compound & system & functional & remark & result \\
\hline
elementary step Mo(OH)* + * → Mo* + OH* on Mo(321) & - & r2SCAN+rVV10//rev-vdW-DF2 & the same calculation in rev-vdW-DF2 missed its lab check & activation energy from the adsorbed reactant 0.52 eV \\
SiI$_{2}$CH$_{2}$CHCH$_{2}$(ads) → SiICH$_{2}$CHCH$_{2}$(ads) + I(ads) on Si-terminated PtSi(011) (axes b < a < c) & - & RPBE//rev-vdW-DF2 & - & activation energy from the adsorbed reactant 0.16 eV \\
bond cleavage in MoO(NH$_{3}$)Cl$_{3}$* yielding MoO(NH$_{3}$)Cl$_{2}$* and Cl* on the Mo/N-terminated (001) facet of β-phase Mo$_{2}$N & - & rev-vdW-DF2 & this method missed its lab check & activation energy from the adsorbed reactant 0.54 eV \\
CH$_{3}$C(a) → CH$_{2}$C(a) + H(a) on the Ni(111) facet & - & r2SCAN+rVV10//rev-vdW-DF2 & the same calculation in rev-vdW-DF2 missed its lab check & activation energy from the adsorbed reactant 0.85 eV \\
dissociation of adsorbed CH$_{3}$CH$_{2}$CH$_{2}$CH into adsorbed CH$_{3}$CH$_{2}$CH$_{2}$C and H on the Al/Ni-terminated NiAl(110) surface & - & r2SCAN+rVV10//rev-vdW-DF2 & the same calculation in rev-vdW-DF2 missed its lab check & activation energy from the adsorbed reactant 0.32 eV \\
reaction Mo((CH3)3CN)(N(CH3)2)* → Mo((CH3)3CN)* + N(CH3)2* on Si-terminated Mo5Si3(110) & - & r2SCAN+rVV10//rev-vdW-DF2 & the same calculation in rev-vdW-DF2 missed its lab check; a ligand is bound by another atom than usual; the barrier may be too low, as DFT didn't follow the whole path & activation energy from the adsorbed reactant 0.96 eV \\
the reaction CCHCHCHCHO* → CCHCHCHCO* + H* on Rh(211) & - & r2SCAN+rVV10//rev-vdW-DF2 & the same calculation in rev-vdW-DF2 missed its lab check; the slab's lower magnetic state isn't used & activation energy from the adsorbed reactant 0.58 eV \\
the reaction IrO(CH2CHCHCH2)* → IrO* + CH2CHCHCH2* on Ir(211) & - & rev-vdW-DF2 & this method missed its lab check; the barrier may be far too high, as the path may not begin at the reactant's lowest pose & activation energy from the adsorbed reactant 0.50 eV \\
BH* → B* + H* on Ru(0001) & - & r2SCAN+rVV10//rev-vdW-DF2 & the same calculation in rev-vdW-DF2 missed its lab check & activation energy from the adsorbed reactant 0.20 eV \\
the reaction CH2NH* → CH2N* + H* on Al-terminated γ-TiAl(110) & - & r2SCAN+rVV10//rev-vdW-DF2 & the same calculation in rev-vdW-DF2 missed its lab check; the slab's lower magnetic state isn't used & activation energy from the adsorbed reactant 0.58 eV; E$_{TS}$ − E(gas-phase reactant) -1.18 eV \\
surface reaction Hf(NH$_{2}$)(HI)I$_{2}$_ads → Hf(NH$_{2}$)I$_{2}$_ads + HI_ads at the Hf/N-terminated (100) surface of HfN & - & r2SCAN+rVV10//rev-vdW-DF2 & the same calculation in rev-vdW-DF2 missed its lab check; the program warned about an electronic state; freeing the products takes more than this barrier; a reactant or product has no intact minimum & activation energy from the adsorbed reactant 0.17 eV \\
N(CH$_{3}$)$_{3}$ transfer from adsorbed AlH$_{2}$(N(CH$_{3}$)$_{3}$) to the Al-terminated Al$_{3}$Ta(110) surface (leaving adsorbed AlH$_{2}$) & - & rev-vdW-DF2 & this method missed its lab check & activation energy from the adsorbed reactant 0.66 eV \\
dissociation of adsorbed TiNI$_{2}$ into adsorbed TiNI and I on the N/Ti-terminated TiN(100) surface & - & RPBE//rev-vdW-DF2 & the saddle has no imaginary mode on a rigid slab & activation energy from the adsorbed reactant 1.34 eV \\
surface step AlH$_{3}$(N(CH$_{3}$)$_{3}$)* → AlH$_{2}$(N(CH$_{3}$)$_{3}$)* + H* on the Al/Rh-terminated RhAl(110) surface & - & rev-vdW-DF2 & this method missed its lab check; it probably has a faster way to split & activation energy from the adsorbed reactant 0.06 eV; E$_{TS}$ − E(gas-phase reactant) -3.11 eV \\
decomposition step of surface-bound cyclic C(O)CH$_{2}$CH$_{2}$CHCHCH$_{2}$CH$_{2}$CH to cyclic C(O)CH$_{2}$CHCHCHCH$_{2}$CH$_{2}$CH plus adsorbed H on Cu(111) & - & optB88-vdW//rev-vdW-DF2 & the same calculation in rev-vdW-DF2 missed its lab check & activation energy from the adsorbed reactant 1.18 eV \\
reaction iPr-dad* → CH3CH(CH3)NCHCH* + CH3CH(CH3)N* on Si-terminated NiSi2(111) & iPr-dad: 1,4-diisopropyl-1,4-diazabutadiene & RPBE//rev-vdW-DF2 & - & activation energy from the adsorbed reactant 1.61 eV; E$_{TS}$ − E(gas-phase reactant) 0.72 eV \\